Calculated properties

When an In atom (bonded to 5 O; 3.70 Å from the defect) at an O vacancy holding one H (charge -1; as H on metal; the missing O was bonded to 1 In, 1 Ga and 2 Zn; nearest metals Ga at 1.8 Å, Zn at 1.8 Å, In at 2.4 Å, Zn at 2.4 Å and Ga at 2.6 Å) in amorphous In-Ga-Zn oxide (In:Ga:Zn = 3:2:1) is calculated with DFT-r2SCAN (remark: such values missed their lab check, which had only other elements; a learned potential made the glass; it may ionize in a larger cell; metals trap two of the electrons, and in HSE06 such forms are almost never as stable as charge +1), the quadrupole coupling C_Q of ¹¹⁵In is 126 MHz and the field-gradient asymmetry η is 0.80. When the aqueous cleavage of the Ti-O bond of Ti(OH)3-OTi(OH)3 (a cluster model of TiO2) by HF (3 further explicit waters, etchant at 1 mol/L, a path on which the metal first binds the new group) is calculated with LC-ωPBE-D3(BJ)/SMD//B3LYP-D4 (remark: this method missed its lab check; the change with temperature is unreliable; the metal has fewer neighbors than in many solids, so may react far more easily than its film; the metal may hold too few waters; ωB97M-V's barriers on metals are below measured ones; forms with a further bridge, which can be much lower, were left out), the log10 of the Eyring rate per bond in s⁻¹ (80 °C, 1 mol/L of etchant) is 7.3. When a V_Al center in theta-alumina (space group C2/m) (4-coordinate Al site, mean Al–O bond length 1.77 Å, spin-only moments 2 μB (charge -1) and 1 μB (charge -2), charge -1 in a higher-lying local minimum) is calculated with HISS (remark: such values missed their lab check), the emission width at 0 K (electron capture at charge -1) is 0.82 eV. We ran LC-ωPBE-D3(BJ)/SMD//B3LYP-D4 on the aqueous cleavage of the Si-N bond of Si(NH2)3-N(SiH3)2 (a cluster model of silicon nitride) by HF with H3PO4 (3 further explicit waters, etchant at 1 mol/L, its parts already together, associative path) (remark: this method missed its lab check; probably overstates the barrier, as another protonated group would leave first; rough, as its top isn't a saddle; ωB97M-V's Si-N barriers are far below those from measured etch rates) and found that its Gibbs energy barrier at 25 °C (largest rise from the reactants or any minimum reached first) is 113.6 kJ/mol and its log10 of the Eyring rate per bond in s⁻¹ (25 °C, 1 mol/L of preassociated etchant) is -7.1. When a parallel bilayer of CdI2-type ZnBr2 on HfSe2 sliding from AbC AbC to AbC BcA stacking (stacking written from the bottom layer up, anion sites capitalized, lattice mismatch fully accommodated by strain) is calculated with optB86b-vdW (remark: not checked against measurements), the lattice constant is 3.731 Å, the change in the electrostatic potential step (vacuum above minus below) is -46.0 mV and the switchable 2D polarization (half the magnitude of the change in the vertical dipole per area) is 0.203 pC/m. We ran rev-vdW-DF2 on subsurface P migration toward the (111) surface of Ir (areal density 1.7 P nm⁻², outward hop from the lowest-energy site between 2.15 and 4.3 Å deep to the lowest-energy on-surface site) (remark: not checked against measurements; a host atom moved far off its site; a lower minimum on the inner side makes the barrier from there higher; the saddle leads to a state with a displaced host atom; not the effective barrier, as the route passes a lower minimum that would trap the atom) and found that its energy of the saddle point relative to the starting site (without zero-point energy) is 0.68 eV. When a surface Ge atom (bonded to 4 Ge, and to Hf of the adsorbate; 1.8 Å below the adsorbate-free surface's top heavy atom) beside the adsorbed product of the step Hf(NMe2)3* → Hf(NMe2)2* + NMe2* (earlier: Hf(NMe2)4 dissociates at its bond to NMe2) on bare Ge(100), with buckled dimers (p(2×2)) (coverage 0.78 per nm²) is calculated with PBEsol ΔSCF on r²SCAN+rVV10 geometries (remark: its lab check passed, but had no case like this; a 3p hole stands in for the 3d one; the product may have lower forms), the core-level Ge 3d5/2 binding energy (from the vacuum level of the adsorbate-free surface, calibrated to one measured line) is 33.91 eV and the core-level Ge 3d5/2 binding-energy shift (relative to the substrate's own line) is 0.09 eV. We ran ωB97M-V/SMD//B3LYP-D4 on the second transition state in the aqueous cleavage of the Ge-O bond of GeH2(GeH3)-OH (a cluster model of germanium) by water (3 further explicit waters, in pure water, associative path; at this point: Ge-O breaks and 2 H transfers) and found that its Ge-O Wiberg bond order (bond to the leaving group) is 0.28, its intrinsic atomic orbital charge on the central Ge is 0.65 e and its intrinsic atomic orbital charge on the leaving O is -0.73 e.